DFT results

compound & symmetry & method & states at the Fermi level [per eV per atom] \\
\hline
SrYIn2 & P4/mmm, No. 123 & DFT (r2SCAN) & 0.57 \\
Hf2Pd9Ga & P4/mmm, No. 123 & DFT (r2SCAN) & 0.21 \\